Computed values

Formula & Space group & Functional & Result \\
\hline
monoclinic MnRh$_2$Ir$_8$ & C2/m, no. 12 & r²SCAN & mean Bader basin volume V$_{Bader}$ of Mn 9.0 Å^3; mean Bader basin volume V$_{Bader}$ of Rh 12.9 Å^3; mean Bader basin volume V$_{Bader}$ of Ir 14.9 Å^3 \\
triclinic C$_{20}$H$_{28}$Br$_2$N$_8$ & P$\bar{1}$, no. 2 & r²SCAN+rVV10 & mean Bader basin volume V$_{Bader}$ of C 8.7 Å^3; mean Bader basin volume V$_{Bader}$ of H 6.4 Å^3; mean Bader basin volume V$_{Bader}$ of N 13.0 Å^3; mean Bader basin volume V$_{Bader}$ of Br 35.6 Å^3 \\
orthorhombic Ti$_3$Zn$_2$Ga$_2$ & Cmmm, no. 65 & r²SCAN & mean Bader basin volume V$_{Bader}$ of Ti 12.0 Å^3; mean Bader basin volume V$_{Bader}$ of Zn 15.9 Å^3; mean Bader basin volume V$_{Bader}$ of Ga 19.4 Å^3 \\
hexagonal Ti$_4$GaC$_2$P & P$\bar{6}$m2, no. 187 & r²SCAN & mean Bader basin volume V$_{Bader}$ of Ti 9.2 Å^3; mean Bader basin volume V$_{Bader}$ of Ga 22.6 Å^3; mean Bader basin volume V$_{Bader}$ of C 13.4 Å^3; mean Bader basin volume V$_{Bader}$ of P 18.9 Å^3 \\
SnNbSe2 & P-6m2 & r²SCAN & mean Bader basin volume V$_{Bader}$ of Sn 30.1 Å^3; mean Bader basin volume V$_{Bader}$ of Nb 14.2 Å^3; mean Bader basin volume V$_{Bader}$ of Se 25.4 Å^3 \\
tetragonal Cs$_2$SrBr$_2$Cl$_2$ & I4/mmm, no. 139 & r²SCAN+rVV10 & mean Bader basin volume V$_{Bader}$ of Cs 41.3 Å^3; mean Bader basin volume V$_{Bader}$ of Sr 17.8 Å^3; mean Bader basin volume V$_{Bader}$ of Br 48.9 Å^3; mean Bader basin volume V$_{Bader}$ of Cl 34.8 Å^3 \\
monoclinic Sc$_6$HfZr$_3$ & P2$_1$/m, no. 11 & r²SCAN & mean Bader basin volume V$_{Bader}$ of Sc 16.0 Å^3; mean Bader basin volume V$_{Bader}$ of Hf 39.1 Å^3; mean Bader basin volume V$_{Bader}$ of Zr 34.4 Å^3 \\
orthorhombic LiNiGeO$_4$ & Imma, no. 74 & r²SCAN+U & mean Bader basin volume V$_{Bader}$ of Li 3.0 Å^3; mean Bader basin volume V$_{Bader}$ of Ni 7.7 Å^3; mean Bader basin volume V$_{Bader}$ of Ge 6.1 Å^3; mean Bader basin volume V$_{Bader}$ of O 12.6 Å^3 \\
tetragonal S12A7 & I$\bar{4}$, no. 82 & r²SCAN & mean Bader basin volume V$_{Bader}$ of Sr 18.1 Å^3; mean Bader basin volume V$_{Bader}$ of Al 3.6 Å^3; mean Bader basin volume V$_{Bader}$ of O 18.9 Å^3 \\
orthorhombic Ce$_2$Np$_2$S$_7$ & Imm2, no. 44 & r²SCAN & mean Bader basin volume V$_{Bader}$ of Ce 18.9 Å^3; mean Bader basin volume V$_{Bader}$ of Np 19.2 Å^3; mean Bader basin volume V$_{Bader}$ of S 24.4 Å^3 \\
tetragonal Bi$_2$MoO$_6$ & I$\bar{4}$2m, no. 121 & r²SCAN & mean Bader basin volume V$_{Bader}$ of Bi 18.9 Å^3; mean Bader basin volume V$_{Bader}$ of Mo 10.8 Å^3; mean Bader basin volume V$_{Bader}$ of O 15.4 Å^3 \\
monoclinic Y$_6$SbTe$_3$Se$_2$ & C2/m, no. 12 & r²SCAN+rVV10 & mean Bader basin volume V$_{Bader}$ of Y 16.9 Å^3; mean Bader basin volume V$_{Bader}$ of Sb 40.0 Å^3; mean Bader basin volume V$_{Bader}$ of Te 40.5 Å^3; mean Bader basin volume V$_{Bader}$ of Se 32.4 Å^3 \\
monoclinic K$_3$AlSe$_3$ & P2$_1$/c, no. 14 & r²SCAN+rVV10 & mean Bader basin volume V$_{Bader}$ of K 22.7 Å^3; mean Bader basin volume V$_{Bader}$ of Al 6.1 Å^3; mean Bader basin volume V$_{Bader}$ of Se 45.7 Å^3 \\
rhombohedral Ba$_2$TiO$_3$(TeO$_3$) & R3, no. 146 & r²SCAN & mean Bader basin volume V$_{Bader}$ of Ba 23.1 Å^3; mean Bader basin volume V$_{Bader}$ of Ti 7.4 Å^3; mean Bader basin volume V$_{Bader}$ of Te 13.9 Å^3; mean Bader basin volume V$_{Bader}$ of O 14.1 Å^3 \\
trigonal CoCr$_4$Te$_8$ & P$\bar{3}$m1, no. 164 & r²SCAN & mean Bader basin volume V$_{Bader}$ of Co 12.2 Å^3; mean Bader basin volume V$_{Bader}$ of Cr 12.2 Å^3; mean Bader basin volume V$_{Bader}$ of Te 33.3 Å^3 \\
Ba3GeI2 & Fddd & r²SCAN+rVV10 & mean Bader basin volume V$_{Bader}$ of Ba 31.9 Å^3; mean Bader basin volume V$_{Bader}$ of Ge 53.3 Å^3; mean Bader basin volume V$_{Bader}$ of I 55.6 Å^3 \\